Simulation summary

Calculations on C1 Ge1 Si1(010) surface (space group Cm) (thickness t = 6.6 Å) with HSE06 (remark: doubtful: it includes the strain energy of another functional's geometry) yield a specific surface energy of 1.4 J m-2.

With r²SCAN+SOC, we obtain for B1 Ga3 In1 P5(11-20) surface (space group R3m) (thickness t = 3.8 Å) (remark: doubtful: it includes the strain energy of another functional's geometry) a specific surface energy of 0.5 J m-2.

With HSE06, we obtain for the (100) surface of Hf2Al (space group I4/mcm) (16.9 Å film) (remark: doubtful: it includes the strain energy of another functional's geometry) a specific surface energy of 2.2 J m-2.

Calculations on the (100) surface of Ni2InSn2 (space group Pmmn) (4.4 Å film) with MACE-MPA-0 (machine-learned potential) yield a specific surface energy of 0.6 J m-2.